Computed values

According to r2SCAN, the (100) surface of cubic IrO3 in Fd-3m has an electron work function of 6.77 eV.